a shorted capacitor of tetragonal (P4mm) KNbO3 (001) between TiC(001) electrodes (16 cation planes thick, ending in NbO2 below and KO above, rock-salt TiC strained to fit the film, abrupt single-domain model, polarized toward the top interface, at the interface that the polarization points away from) was studied in r2SCAN+rVV10 (remark: not checked against measurements; the electrode is strained by up to 8.1%), where its number of contacts from film Nb to electrode Ti, normalized by interface area equals 25.4 per nm², its shortest Nb(film)–Ti(electrode) distance equals 3.05 angstrom and its average Nb–Ti contact length (Nb in the film, Ti in the electrode) equals 3.06 angstrom.